With PBEsol+DMFT, we obtain for ZrTiGe [Ima2, orthorhombic] a largest persistent d-electron local moment in the paramagnet of 0.094 μB, an instantaneous d-shell moment (maximum over sites) of 1.638 μB and a quasiparticle mass enhancement of 1.113.

Calculations on W_Hf (site 1 of 3) in Hf3VN4 [R-3m, rhombohedral] (5.56% W doping) with PBEsol+DMFT yield a largest persistent d-electron local moment in the paramagnet of 0.684 μB and an instantaneous d-shell moment (maximum over sites) of 1.857 μB.

Calculations on a (0001)-oriented RhZn2Ga surface [P63/mmc, hexagonal] (4.0 Å slab) with PBEsol+DMFT yield a largest persistent d-electron local moment in the paramagnet of 0.012 μB, an instantaneous d-shell moment (maximum over sites) of 1.050 μB and a quasiparticle mass enhancement of 1.034.

With PBEsol+DMFT, we obtain for a (001)-oriented TiTaB3 surface [Cmcm, orthorhombic] (9.2 Å slab) a largest persistent d-electron local moment in the paramagnet of 0.101 μB, an instantaneous d-shell moment (maximum over sites) of 1.547 μB and a quasiparticle mass enhancement of 1.044.

With PBEsol+DMFT, we obtain for Ru_Ge in Fe13Ge3 [Pm-3m, cubic] (1 out of 6) a largest persistent d-electron local moment in the paramagnet of 2.338 μB and an instantaneous d-shell moment (maximum over sites) of 2.609 μB.

Calculations on Cu substituting for Co in TiIrCo4 [F-43m] (1 in 16) with PBEsol+DMFT yield a largest persistent d-electron local moment in the paramagnet of 0.685 μB and an instantaneous d-shell moment (maximum over sites) of 1.605 μB.

With PBEsol+DMFT, we obtain for a (100) film of Pt3Ni (about 8 Å thick, with vanadium in place of the outermost nickel) a largest persistent d-electron local moment in the paramagnet of 0.572 μB, an instantaneous d-shell moment (maximum over sites) of 2.007 μB and a quasiparticle mass enhancement of 1.313.

Calculations on a (110)-oriented Hf2FeCu surface [Fm-3m, cubic] (6.7 Å slab) with PBEsol+DMFT yield a largest persistent d-electron local moment in the paramagnet of 0.299 μB, an instantaneous d-shell moment (maximum over sites) of 1.804 μB and a quasiparticle mass enhancement of 1.154.

Calculations on H_O (2-fold site) in palmierite-type Ba3Nb2O8 (1 out of 16) with PBEsol+DMFT yield a largest persistent d-electron local moment in the paramagnet of 0.724 μB and an instantaneous d-shell moment (maximum over sites) of 1.558 μB.

With PBEsol+DMFT, we obtain for In substituting for Ru in Ba2LaRuO6 [R-3] (1 in 4) (remark: not the ground state) a largest persistent d-electron local moment in the paramagnet of 2.264 μB and an instantaneous d-shell moment (maximum over sites) of 2.604 μB.

With PBEsol+DMFT, we obtain for Sc_Zr in Zr2TiAl [Fm-3m, cubic] (1 out of 16) a largest persistent d-electron local moment in the paramagnet of 1.327 μB and an instantaneous d-shell moment (maximum over sites) of 1.985 μB.

With PBEsol+DMFT, we obtain for a (100)-oriented β-bismuth ferrite surface [Pnma, orthorhombic] (11.1 Å slab) (remark: not the ground state) a largest persistent d-electron local moment in the paramagnet of 4.711 μB and an instantaneous d-shell moment (maximum over sites) of 4.737 μB.